Computed values

* amorphous SiO2 on amorphous InGaZnO4 (model 2), O atom (bonded to 1 H at 0.98 Å, 1 In at 2.06 Å and 1 Ga at 2.12 Å; bonded to the added H; 1.6 Å into the amorphous InGaZnO4 from the interface) at a Ga vacancy with added H (charge +2; spin moment 2 μB; 2.2 Å into the amorphous InGaZnO4 from the interface) in a stack: HSE06 ΔSCF (remark: atoms' shifts narrowly missed their lab check; one small model of the interface; the mean of any spin-split line; includes a wider rearrangement of the stack; atoms move off their sites) oxygen 1s binding energy minus its average over the interior of the amorphous InGaZnO4 lacking the defect 2.27 eV
* Ga-doped Al Σ5 (310)[001] symmetric tilt grain boundary (fcc), substituting on the most open Al site, one solute atom per 1.01 nm²: DFT (r2SCAN) (remark: this method missed its lab check) segregation energy relative to a substitutional site in bulk Al (negative = favorable segregation) -0.18 eV
* interstitial O near the interface of HfO2/SiO2 on Si0.5Ge0.5(001) strained to Si, 0.8 Å into the amorphous SiO2 from interface 1, the upper (001) face of Si0.5Ge0.5 against SiO2, bonded to 2 Si at charge 0, bonded to 2 Si at charge -2: hybrid DFT (HSE06) (remark: one site in one model; includes a wider rearrangement of the stack; its rebonding leaves an atom further out short of a bond; not converged with the cell's size; its depth differs with its charge; this method missed its lab check) effective correlation energy U for defect charge q = -1 0.19 eV
* wurtzite AlN, sulfur–sulfur defect pair (S(N)–S(N)), charge 0: DFT (r2SCAN) (remark: such values missed their lab check, which had only other elements) initial-state Al 2p ΔBE referenced to the defect-free host (1 atom, distance to defect center 3.6 Å, algebraic minimum over 2 nonequivalent sites at that distance) 0.09 eV, initial-state ΔEB(Al 2p) w.r.t. perfect crystal (one atom at r = 3.6 Å from defect center, higher-valued of 2 site types at this r) 0.24 eV, initial-state Al 2p BE shift vs. pristine bulk (one atom, 3.9 Å from defect center) -0.52 eV, initial-state Al 2p BE shift vs. pristine bulk (one atom, 6.0 Å from defect center) -0.40 eV
* fluorinated monoclinic HfO2(-111), with 18.3 F per nm², O atom (bonded to C and Si, and to Hf of the surface) of intact adsorbed SiMe3(OMe), coverage 0.76 per nm²: HSE06 ΔSCF on r²SCAN+rVV10 geometries (remark: not checked against measurements; the surface is metastable, as it has a lower form; a bond of the surface opens) core-level O 1s binding-energy shift (relative to O bonded to C and Si in gaseous SiMe3(OMe)) 2.64 eV
* single Nb adatom on the Ir(111) surface: transition-state theory on r²SCAN+rVV10 (remark: this method missed its lab check on barriers) single-path hopping rate in the most favourable direction at 25 °C 8800 s⁻¹, single-path hopping rate in the most favourable direction at 100 °C 460000 s⁻¹, single-path hopping rate in the most favourable direction at 250 °C 4.2e+07 s⁻¹, single-path hopping rate in the most favourable direction at 400 °C 5.1e+08 s⁻¹
* amorphous indium-gallium oxide (3:1 In:Ga), O atom (bonded to 1 In and 2 Ga; 2.80 Å from the defect) at an O vacancy holding one H (charge +1; as H on metal; the missing O was bonded to 3 In and 1 Ga; nearest metals Ga at 1.8 Å, In at 2.2 Å, In at 2.3 Å, In at 2.8 Å and Ga at 3.4 Å): DFT (r2SCAN) (remark: such values missed their lab check; a learned potential made the glass) ¹⁷O C_Q 5.42 MHz, ηQ 0.59
* alpha-Al2O3 (space group R-3c, No. 167), lanthanum–vacancy defect pair (La(Al)–V(O)), charge -1, spin 1/2, about C1 symmetry, nucleus: Al with 5 O at 1.82 to 2.06 Å, 2.76 Å from the atom with the most spin: r²SCAN on HSE06 geometries (remark: the isotropic part lacks core polarization) isotropic hyperfine parameter a for ²⁷Al 647 MHz, b(²⁷Al) = (A∥ − A_iso)/2 28.8 MHz
* O vacancy in the near-interface region of SiO2 on polar-face GaN, 3.0 Å into the amorphous SiO2 from interface 1, the Ga face, (0001), of GaN against SiO2, total charge 0, reaction: among the atoms of Si-Si + HF, a step that breaks Ga-F, Si-Si and O-H and forms Ga-H, Si-F and Si-F: RPBE (remark: one path at one site in one model; a more direct path may be much lower; more than one step, with one saddle converged; not checked against measurements) saddle-point energy relative to the neutral site and HF at infinite separation 0.99 eV
* a-In–Ga–Zn–O with cation ratio In:Ga:Zn = 4:1:1, Ga atom (bonded to 4 O; 3.20 Å from the defect) at an O vacancy holding one H (charge +1; as H on metal; the missing O was bonded to 2 In, 1 Ga and 1 Zn; nearest metals Ga at 1.6 Å, Zn at 2.1 Å, In at 2.4 Å, In at 2.5 Å and Ga at 3.2 Å): DFT (r2SCAN) (remark: not checked against measurements; a learned potential made the glass; without the cell's charged background, about 0.2 eV higher per unit of positive charge; with the core hole its sign may differ) initial-state Ga 1s core-level binding energy shift relative to the Ga average in the defect-free film 0.17 eV, initial-state chemical shift of the Ga 1s XPS binding energy from the same atom's defect-free value 0.14 eV
* HfS2-supported HfSSe layer (S-Hf-Se upward) in AbC BaC registry, sites lettered from the bottom, anions in capitals, strained to a common lattice: optB86b-vdW (remark: not checked against measurements) E_VBM − E_vac (top side) -5.790 eV, CBM energy referenced to the top-surface vacuum level -5.298 eV
* OC(O)CHC(O)O(a) → OC(O)CC(O)O(a) + H(a) on the Pt(111) facet: rev-vdW-DF2 (remark: not checked against measurements) ΔE_rxn (species adsorbed separately) 0.09 eV
* F atoms adsorbed on the η2-phase CuAl (001) surface, Al/Cu-terminated, in the b < c < a cell setting, 1.23 nm² cell: r²SCAN+rVV10//rev-vdW-DF2 (remark: not checked against measurements) average formation energy per adsorbate at a coverage of 0.8 nm⁻², relative to gas-phase F2 -4.80 eV, average formation energy per adsorbate at a coverage of 2.4 nm⁻², relative to gas-phase F2 -4.72 eV, average formation energy per adsorbate at a coverage of 4.1 nm⁻², relative to gas-phase F2 -4.63 eV
* amorphous indium-gallium oxide (2:1 In:Ga), O atom (bonded to 2 In and 1 Ga; 3.83 Å from the defect) at an O vacancy (charge +2; the missing O was bonded to 2 In and 1 Ga; nearest metals Ga at 2.1 Å, In at 2.3 Å, In at 2.4 Å, In at 3.4 Å and In at 3.6 Å): HSE06 on r²SCAN geometries (remark: such values missed their lab check; a learned potential made the glass) ¹⁷O C_Q 4.71 MHz
* MoC (space group P-6m2, No. 187), iron on the carbon site: PBEsol on r²SCAN geometries (remark: not checked against measurements) heat of solution of iron (references: bulk Fe, diamond-phase carbon) 4.44 eV
* a-In–Ga–Zn–O with cation ratio In:Ga:Zn = 1:1:4, Ga atom (bonded to 4 O; 2.95 Å from the defect) at an O vacancy (charge +2; the missing O was bonded to 1 Ga and 3 Zn; nearest metals Ga at 1.8 Å, Zn at 2.0 Å, Zn at 2.3 Å, Zn at 2.5 Å and Ga at 2.9 Å): DFT (r2SCAN) (remark: such values missed their lab check; a learned potential made the glass) C_Q(⁷¹Ga) 22.6 MHz, ηQ 0.34
* an O vacancy with added H near the interface of amorphous La2O3 on amorphous SiO2, 1.8 Å into the amorphous La2O3 from interface 1: hybrid DFT (HSE06) (remark: one site in one model) net spin moment of the cell at charge -1 0.00 μ_B, nearest-neighbor distance of the H atom, to La, charge state -1 2.448 Å, intrinsic atomic orbital (IAO) partial charge of H in charge state -1 -0.34 e, largest atomic Hirshfeld spin population, on La, charge state -1 0.14 μ_B
* homogeneous gas reaction in which SiCl3CH3 and Al(CH3)3 swap ligands to yield SiCl2(CH3)2 and Al(CH3)2Cl: PW6B95-D3(BJ)//ωB97X-D3(BJ) (remark: not checked against measurements) activation enthalpy at 298 K relative to the separated reactants on the singlet surface 68.5 kJ/mol
* A-type La2O3, nitrogen–silicon defect pair (N(O)–Si(La)), charge +3, at a 4-fold site of O, C1 symmetry, local vibrational mode: the 3rd highest of 5, mainly a stretch of O-Si: PBEsol at r²SCAN's lattice (remark: its lab check passed, but had no case like this) harmonic vibrational wavenumber 828 cm⁻¹
* cubic diamond (C), substitutional indium dopant, charge 0, spin 1/2, about C3v symmetry, nucleus: C with 4 C at 1.52 to 1.55 Å, 5.41 Å from the atom with the most spin, mean of 3 alike: r²SCAN on HSE06 geometries Voronoi atomic spin population ρ 0.009 electrons
* c-BN, copper on the boron site, charge +1, spin 3/2, about Td symmetry, nucleus: B with 4 N at 1.56 to 1.57 Å, 3.62 Å from the atom with the most spin, mean of 6 alike: r²SCAN on HSE06 geometries boron-11 quadrupole coupling constant (QCC) -0.07 MHz, Voronoi atomic spin population ρ -0.001 electrons
* single Ca atom on free-standing monolayer 1H-WSe2 with one Se of the top layer substituted by O: HSE06+rVV10 on r²SCAN+rVV10 geometries (remark: the same calculation in r2SCAN+rVV10 missed its lab check) E_bind at the most favourable binding site, free-atom reference, positive when bound 1.70 eV, transition-state energy relative to the isolated atom, for passage through the sheet 2.80 eV, energy at the most stable site relative to an adatom on the pristine sheet -0.95 eV, energy change from an adatom on the pristine sheet to the transition state for crossing the sheet 3.55 eV
* a-In–Ga–Zn–O with cation ratio In:Ga:Zn = 2:1:2, In atom (bonded to 5 O; to 4 O without the defect; 3.13 Å from the defect) at an O vacancy (charge +2; the missing O was bonded to 1 In, 1 Ga and 2 Zn; nearest metals Ga at 2.1 Å, Zn at 2.4 Å, In at 2.6 Å, Zn at 2.8 Å and In at 3.1 Å): DFT (r2SCAN) (remark: such values missed their lab check, which had only other elements; a learned potential made the glass; includes a lasting rearrangement of the glass) ¹¹⁵In quadrupolar coupling constant C_Q 192 MHz, ηQ 0.45
* H⁺ release from aqueous [Pb(CH2N5)(H2O)4]⁺ to form dissolved [Pb(CH2N5)(OH)(H2O)3], ligand, in any protonation state: 5-aminotetrazolate: PBE0-D3(BJ)/SMD//B3LYP-D4 with no outer waters and a literature proton hydration energy (remark: the same calculation in ωB97M-V/SMD missed its lab check; the method's mean absolute error on like measurements is 4.1 log units) ionisation constant pKa at 25 °C 10.4
* near-interface Si dangling bond with one Ge and two Si back-bonds at SiO2-covered Si0.75Ge0.25(110) strained to Si, 0.8 Å into the Si0.75Ge0.25 from interface 2, total charge 0, reaction: Si-H → bare Si + H in a nearby bond: HISS (remark: one path at one site in one model; more than one step, with one saddle converged; the same calculation in HSE06 missed its lab check) forward activation energy 3.01 eV
* wurtzite (B4) ZnO with a bare (10-10) surface, surface Zn atom (bonded to 3 O, and to C of the adsorbate; 0.2 Å above the adsorbate-free surface's top heavy atom) beside the adsorbed product of the step ZnEt2 → ZnEt* + Et*, coverage 0.75 per nm²: PBEsol ΔSCF on r²SCAN+rVV10 geometries (remark: its lab check passed, but had no case like this; the product may have lower forms) Zn 2p3/2 core-level shift with respect to the substrate line -0.11 eV
* Zn on Al's site near the interface of amorphous Al2O3 on amorphous InGa3Zn2O8, 2.0 Å into the amorphous Al2O3 from interface 2, at a site bonded to 4 O: hybrid DFT (HSE06) (remark: one site in one model; a metastable level; involves a charge at which the stack's own anions bond to each other; not converged with the cell's size; this method missed its lab check) thermodynamic transition level ε(+1/0) relative to the valence band maximum of amorphous InGa3Zn2O8 1.65 eV, separation between the amorphous InGa3Zn2O8 conduction-band edge and the +1/0 trap level, EC − Et 1.21 eV, thermodynamic transition level ε(+1/0) relative to the valence band maximum of amorphous Al2O3 1.31 eV, separation between the amorphous Al2O3 conduction-band edge and the +1/0 trap level, EC − Et 4.13 eV
* K/Ta co-substituted Sr5Ti4O13 (Ruddlesden-Popper phase, 2 K replacing Sr and 2 Ta replacing Ti in 2 f.u.), lowest arrangement found, stress-free, space group C2: DFT (LDA) (remark: not checked against measurements) theoretical electronic band gap 2.07 eV
* CH3 adsorbed on Al/Sc-terminated Al3Sc(111) precovered with 2.5 acac per nm², 2.03 nm² cell, acac: acetylacetonate: rev-vdW-DF2 (remark: this method missed its lab check on clean surfaces) adsorption energy E_ads (negative = bound) -1.96 eV
* amorphous In-Ga-Zn oxide (In:Ga:Zn = 1:4:1), Ga atom (bonded to 4 O; 2.43 Å from the defect) at an O vacancy (charge 0; the missing O was bonded to 3 Ga; nearest metals Ga at 1.4 Å, Ga at 1.7 Å, Ga at 2.4 Å, Ga at 3.5 Å and In at 3.6 Å): HSE06 on r²SCAN geometries (remark: such values missed their lab check; a learned potential made the glass) C_Q(⁷¹Ga) 27.1 MHz
* a-In–Ga–Zn–O with cation ratio In:Ga:Zn = 5:1:6, O atom (bonded to 2 In and 2 Zn; 3.43 Å from the defect) at an O vacancy holding two H (charge +2; as one H on metal and a hydroxyl; the missing O was bonded to 1 In and 2 Zn; nearest metals Zn at 1.9 Å, Zn at 2.0 Å, In at 2.2 Å, Zn at 2.7 Å and Zn at 3.1 Å): LAK on r²SCAN geometries (remark: such values missed their lab check; a learned potential made the glass) ¹⁷O C_Q -2.78 MHz
* wurtzite GaN, rhenium on the gallium site, charge +3, spin 1/2, about Cs symmetry, nucleus: N with 1 Re at 1.86 Å and 3 Ga at 2.06 to 2.14 Å, 1.86 Å from the atom with the most spin: PBEsol on HSE06 geometries (remark: the sign means little, as η is near 1) CQ(¹⁴N) -0.33 MHz